Q: What does MACE-MPA-0 (machine-learned potential) give for Lu₂Pt₃PdGa₂ intermetallic (P3m1, #156)?
A: The B0 is 123 GPa.